Simulation summary

TiSi2 (Cmcm), B migration by the interstitial mechanism, on the way B takes a site of Si and pushes that atom out, in the fastest direction, along [001]; RPBE + harmonic transition-state theory on rescaled r2SCAN geometries and vibrations (remark: not checked against measurements; one hop wasn't confirmed by a DFT saddle, so a barrier may be higher; most of the impurity would be trapped at vacancies, so a measured diffusivity would be lower; reaching this path from the most stable site may cost more); log₁₀ D (D in m²/s) at 100 °C: -22.9; log₁₀ D (D in m²/s) at 400 °C: -15.4; log₁₀ D (D in m²/s) at 800 °C: -11.8; diffusion Ea (local Arrhenius slope, 400 °C): 1.26 eV; base-10 logarithm of the Arrhenius prefactor for diffusion in m²/s at 400 °C: -6.0